Computed values

| crystal | case | method | remark | log10 of the uptake rate on Mo(110) over that on SiO2 (250 °C) |
|---|---|---|---|---|
| pristine Mo(110) compared to a-SiO<sub>2</sub> with a surface OH density of 4.1 per nm² | initial uptake of MoCl5 after the inhibitor ethanol (100 Pa; a full layer wherever it stays), p<sub>precursor</sub> = 10 Pa | transition-state theory on optB88-vdW//r²SCAN+rVV10 (no better than guessing on published processes) | r2SCAN+rVV10 missed its lab check on sticking probabilities; first steps on ideal surfaces, not a film's selectivity; one patch of a glass that a learned potential made; the slab has a lower form; this approach missed its lab check on selectivity; uptake on Mo(110) is rough | 0.0 |